With ωB97M-V//ωB97X-D3(BJ), we obtain for the gas-phase protolysis Ru(NH2)F4 + NH3 → Ru(NH2)2F3 + HF (remark: this method missed its lab check on activation energies) a Δ‡H at 298 K (doublet PES, referenced to separated reactants) of -40.3 kJ mol⁻¹.

Calculations on the gas-phase abstraction Mo((CH3)3CN)2Cl2 + H → Mo(CH3C(CH2)(CH3)N)((CH3)3CN)Cl2 + H2 with PBE0-D3(BJ)//ωB97X-D3(BJ) (remark: the same calculation in ωB97M-V missed its lab check on activation energies) yield a Δ‡H at 298 K (doublet PES, referenced to separated reactants) of 29.0 kJ mol⁻¹.

Calculations on the gas-phase ligand exchange TaI5 + SiH(CH3)3 → TaHI4 + SiI(CH3)3 with r2SCAN-D4//ωB97X-D3(BJ) (remark: not checked against measurements) yield an activation enthalpy at 298 K relative to the separated reactants on the singlet surface of 49.8 kJ mol⁻¹.

With r2SCAN-D4//ωB97X-D3(BJ), we obtain for the gas-phase formation of Mo(CH3)4Cl and Al(CH3)2Cl from Mo(CH3)3Cl2 and Al(CH3)3 via ligand exchange (remark: not checked against measurements; a lower saddle may exist) a Δ‡H at 298 K (doublet PES, referenced to separated reactants) of -11.3 kJ mol⁻¹.